First-principles data

spinel CdAl₂O₄ was studied in hybrid DFT (HSE06), where its calculated Eg^dir equals 4.48 eV.
Within r²SCAN+rVV10, W₂Mo₃Te₆Cl₆ (space group Cm) is found to have a density of 6.36 g cm⁻³, a signed distance to the hull of all other phases (positive above) of 19 meV per atom and a cohesion energy of 4.06 eV atom⁻¹.
FeSb₂O₃F₂ (space group Cmcm) was studied in r²SCAN+U (remark: the magnetic order is undecided), where its maximum magnetic moment on an individual atom equals 3.44 Bohr magnetons, its magnetization equals 0.34 T and its FM stabilisation energy against the most favourable competing order equals 0.0 meV per magnetic atom.
RbBiSe₂ (space group R3̄m) was studied in r²SCAN+rVV10, where its atomic volume equals 31.6 A^3/atom.
RhO(OH) (space group Pmn2₁) was studied in hybrid DFT (HSE06), where its calculated Eg^dir equals 3.22 eV.
CaEuAs (space group R3m) was studied in DFT (r2SCAN), where its total magnetic moment per atom equals 2.63 Bohr magnetons per atom.
TaWB₂ (space group Amm2) was studied in DFT (r2SCAN), where its total magnetic moment per atom equals 0.00 Bohr magnetons per atom.
Within r²SCAN+rVV10, PdCl₂ (space group C2/m) is found to have a density of 4.29 g cm⁻³, a signed distance to the hull of all other phases (positive above) of 41 meV per atom and a cohesion energy of 3.01 eV atom⁻¹. In the lab, PdCl2 (orthorhombic, Pnnm) shows a density of 4 g/cm³ (291 K). In the lab, PdCl2 (phase not stated) shows a cohesive energy of 2.83 eV per atom (heats of formation).
Within DFT (PBE), Nb3B4 (space group Immm) is found to have an E_form of -0.80 eV atom⁻¹.
Within DFT (r2SCAN), Co5Pt (space group P4/mmm) is found to have an atomic volume of 11.7 A^3/atom.
GdLuAl₄ (space group F4̄3m) was studied in DFT (r2SCAN), where its density equals 6.16 g cm⁻³, its signed distance to the hull of all other phases (positive above) equals 11 meV per atom, its cohesion energy equals 4.33 eV atom⁻¹ and its density of states at the Fermi energy equals 0.39 per eV per atom.
Within r²SCAN+rVV10, TiMo (space group Cmme) is found to have an E_form of 0.00 eV atom⁻¹.
Within DFT (r2SCAN), NaTmPt₄ (space group F4̄3m) (remark: 4f moments left out) is found to have a total magnetic moment per atom of 0.00 Bohr magnetons per atom.
Within r²SCAN+rVV10, Cs4Fe2O3Se2 (space group P-3m1) is found to have a maximum magnetic moment on an individual atom of 3.41 Bohr magnetons, a magnetization of 0.00 T and a FM stabilisation energy against the most favourable competing order of -424 meV per magnetic atom.
Within DFT (r2SCAN), Ni3B2 (space group C2/c) is found to have a density of 7.52 g cm⁻³, a signed distance to the hull of all other phases (positive above) of 41 meV per atom, a cohesion energy of 5.51 eV atom⁻¹ and a density of states at the Fermi energy of 0.33 per eV per atom. In experiments on Ni3B2 (phase not stated), the density is 7.5 g/cm³ (pycnometric).
Within DFT (r2SCAN), RbMnFeS₃ (space group C222₁) is found to have a maximum magnetic moment on an individual atom of 4.16 Bohr magnetons, a magnetization of 0.00 T and a FM stabilisation energy against the most favourable competing order of -295 meV per magnetic atom.